First-principles data

r2SCAN+rVV10 run on free-standing (001) slab of polar orthorhombic (Pca21) Hf₀.₅Zr₀.₅O₂ with 8 cation layers, c-axis bulk polarization, alternating hafnium and zirconium planes, uncovered surfaces, face polarity assigned as cut (remark: not checked against measurements; the film left that phase as it relaxed, and what it became depends on the search) finished: cation layer 7–8 spacing (numbering from the +P face) = 2.741 Å